DFT results

- orthorhombic AlGa2PAs2 [Imm2]: GFN1-xTB (tight binding) lowest optical phonon at the zone centre (negative if imaginary) 63.61 cm⁻¹
- 8H-ZnS, -0.5% biaxial strain in the (10-10) plane: DFT (PBE) mean electron effective mass 0.17 m_e; vs measured: unstrained ZnS (phase not stated): electron mass 0.28 m_e (300 K)
- rhombohedral Ta2NbW2C5 [R-3m], at 5 GPa: DFT (PBEsol) change in volume -1.352 %
- portlandite CaH2O2, +1.5% biaxial strain in the (0001) plane: PBE+D3(BJ) (remark: doubtful) shortest distance from O to its first shell of neighbours 0.974 Å, longest distance from O to its first shell of neighbours 0.974 Å
- hexagonal WSiC2 [P6_3mc], +1.5% biaxial strain in the (0001) plane: DFT (PBE) strain normal to the (0001) plane -0.818 %
- cubic SrMgFeH6 [F-43m], on the lattice of CaMgFeH6: DFT (PBEsol) (remark: without LO-TO splitting) highest zone-center phonon frequency 1797 cm-1
- tetragonal Gd2TiAlO6 [P4/mmm]: SevenNet-l3i5 (machine-learned potential) volume 11.2 Å³/atom
- cubic MgCr4O8 [F-43m], spins ferromagnetic: DFT (PBE) formation energy -2.03 eV/atom
- rhombohedral CdSiN2 [R3m]: DFT (PBEsol) lowest optical phonon at the zone centre (negative if imaginary) 116.5 cm⁻¹
- Ti2CGa MAX phase [P63/mmc]: SCAN calculated band gap 0.00 eV
- rhombohedral Ga4Br7 [R-3m]: HSE06@PBE calculated band gap 2.87 eV
- trigonal ZnHgSeTe [P3m1], on the lattice of CdHgSeTe: PET-OMat-S (machine-learned potential) bulk modulus 24 GPa
- trigonal PtCu2 [P-3m1], on the lattice of PtNi2: DFT (PBE) density of states within about 0.2 eV of the Fermi level 0.331 states/eV per atom, mean Fermi velocity 8.727 10⁵ m/s
- WMoSb2Cl2 [P-6m2]: PET-OMat-S (machine-learned potential) (remark: doubtful: it includes the strain energy of another functional's geometry) formation energy 0.02 eV/atom
- tetragonal Ba2BiTaO6 [P4/mmm]: DFT (PBEsol) density 8.079 g/cm³, mean distance to the nearest neighbour 2.246 Å, lattice constant a 4.268 Å, lattice constant c 8.581 Å, mean distance from the Ta site to its 2 nearest neighbours 1.923 Å
- cubic Mo6IrAu [Pm-3], +2% biaxial strain in the (110) plane: DFT (PBE) calculated band gap 0.00 eV
- ThCu2H2 [P6/mmm]: DFT (r2SCAN) formation energy -0.28 eV/atom
- orthorhombic WMo3S8 [Pmm2], at 3 GPa: HSE06@PBE calculated band gap 1.07 eV
- Gd2Au6Zn3 [R-3c]: PBE+U formation energy -0.54 eV/atom
- cubic TaC [F-43m]: SCAN density of states within about 0.2 eV of the Fermi level 0.318 states/eV per atom, mean Fermi velocity 7.623 10⁵ m/s
- trigonal Au5Ni3Sn8 [P-3m1]: DFT (PBEsol) volume 19.9 Å³/atom
- tetragonal Os2Fe3C [P4_12_12]: DFT (PBE) volume 11.5 Å³/atom
- orthorhombic YRe2SiC [Cmcm], at 2 GPa: DFT (PBE) volume 15.5 Å³/atom
- rhombohedral Si2CGe [R3m]: PET-MAD-S 1.6 (machine-learned potential) formation energy 0.33 eV/atom